compound & space group & theory & result \\
\hline
Sr3RuO6 & P21/c & r2SCAN & calculated band gap E$_{g}$ 0.00 eV \\
Ca2IrN2 & I4/mmm & r2SCAN & density ρ 6.21 g/cm^3; Fermi-level density of states 0.44 per eV per atom \\
GdPt$_{5}$ & #191 & r2SCAN & shear modulus G 80 GPa; Young's modulus E 211 GPa \\
MgRh$_{3}$ & #139 & r2SCAN & density ρ 9.77 g/cm^3; energy above the convex hull of competing phases 37 meV per atom; cohesive energy per atom 4.74 eV per atom; Fermi-level density of states 0.71 per eV per atom \\
NpPuAs$_{3}$Te & #11 & r2SCAN & density ρ 9.46 g/cm^3; energy above the convex hull of competing phases 45 meV per atom; cohesive energy per atom 4.10 eV per atom; Fermi-level density of states 0.28 per eV per atom \\
Ni$_{2}$MnGe & #139 & r2SCAN & cell volume per atom 12.1 Å^3/atom \\
ordered CsSr$_{0.5}$Ca$_{0.5}$Bi & #49 & PBE & net spin moment 0.00 Bohr magnetons per atom \\
TlLu$_{2}$SCl$_{5}$ & #2 & PBE & cell volume per atom 32.8 Å^3/atom \\